* LaNi4Sn [Cmmm], (110)-oriented surface, half a plane of Ni termination above NiSn and, on the other side, half a plane of Ni termination above LaNi: DFT-r2SCAN averaged surface energy E_surf 1.51 J/m^2, mean surface stress (f_xx + f_yy)/2 (tension positive) 1.9 N/m
* Ti8Al4CN3 [P-3m1], (0001)-oriented surface, Ti termination above C and, on the other side, Al termination above Ti, N, Ti, Al, Ti, N, Ti, Al and Ti: DFT-r2SCAN averaged surface energy E_surf 2.28 J/m^2, mean surface stress (f_xx + f_yy)/2 (tension positive) 2.5 N/m
* Ba2NbO4 [I4/mmm], (101) surface, ending in O over Ba and, on the other side, ending in Ba over O: DFT-r2SCAN averaged surface energy E_surf 0.92 J/m^2, mean surface stress (f_xx + f_yy)/2 (tension positive) 1.5 N/m
* Mn3AuN [Pm-3m], (111)-oriented surface, Mn3Au termination above N and, on the other side, N termination above Mn3Au: DFT-r2SCAN averaged surface energy E_surf 1.87 J/m^2, mean surface stress (f_xx + f_yy)/2 (tension positive) 0.0 N/m
* Ca10V3O12(PO4)3F2 [P-6], (0001)-oriented surface, half a plane of Ca termination above 3 O and, on the other side, half a plane of Ca termination above 3 O and Ca3V3O6F: DFT-r2SCAN averaged surface energy E_surf 0.72 J/m^2, position of filled surface states above the valence band edge 0.17 eV, mean surface stress (f_xx + f_yy)/2 (tension positive) 1.1 N/m
* NbRh [P2/m], (100)-oriented surface, Rh termination above NbRh and, on the other side, NbRh termination above Nb: DFT-r2SCAN averaged surface energy E_surf 2.40 J/m^2, mean surface stress (f_xx + f_yy)/2 (tension positive) 2.4 N/m
* Y2CoGa8 [P4/mmm], (101)-oriented surface, Ga termination above Ga and Y and, on the other side, Ga termination above Y: DFT-r2SCAN averaged surface energy E_surf 1.26 J/m^2, mean surface stress (f_xx + f_yy)/2 (tension positive) 1.4 N/m
* CaCo2P2 [I4/mmm], (001)-oriented surface, Ca termination above P and, on the other side, P termination above 2 Co: DFT-r2SCAN averaged surface energy E_surf 1.13 J/m^2, mean surface stress (f_xx + f_yy)/2 (tension positive) 1.6 N/m